First-principles data

PbZnSeTe [R3m] by GGA-PBEsol → lowest optical phonon at the zone centre (negative if imaginary) 22.96 cm⁻¹
InAlYN₃ [P3m1] by r²SCAN+rVV10 → lowest optical phonon at the zone centre (negative if imaginary) 110.5 cm⁻¹
PbPN₃ [Amm2] by MACE-MPA-0 (machine-learned potential) → lowest optical phonon at the zone centre (negative if imaginary) -91.92 cm⁻¹
Ni₄PtFe₃ [R3̄m] by EAM (force field) → lowest optical phonon at the zone centre (negative if imaginary) 97.08 cm⁻¹
GaAlP2 [P3m1] by r²SCAN → lowest optical phonon at the zone centre (negative if imaginary) 96.78 cm⁻¹, mean electronic relative permittivity 8.315, long-wavelength refractive index (mean over directions) 2.884
double perovskite MoNiBa₂O₆ [Fm3̄m] by GGA-PBE (remark: not the ground state) → lowest optical phonon at the zone centre (negative if imaginary) 114.5 cm⁻¹
SnZnTi₆ [P6̄m2] by PET-OMAD-S (machine-learned potential) → lowest optical phonon at the zone centre (negative if imaginary) 119.1 cm⁻¹
Cd₆Se₃TeS₂ [P2] by Stillinger-Weber (force field) → lowest optical phonon at the zone centre (negative if imaginary) 36.24 cm⁻¹
Ag₃Pd [I4/mmm], +1.5% uniaxial strain along [001] by EAM (force field) → lowest optical phonon at the zone centre (negative if imaginary) 113.5 cm⁻¹
ordered Na₀.₅Li₀.₅BiO₃ [R3] by SevenNet-l3i5 (machine-learned potential) → lowest optical phonon at the zone centre (negative if imaginary) 83.20 cm⁻¹
fluorite-type CoSi2 [Fm-3m], at 15 GPa by LDA → lowest optical phonon at the zone centre (negative if imaginary) 387.4 cm⁻¹
hexagonal close-packed Ag, -3% biaxial strain in the (0001) plane by PET-OMat-S (machine-learned potential) → lowest optical phonon at the zone centre (negative if imaginary) 56.17 cm⁻¹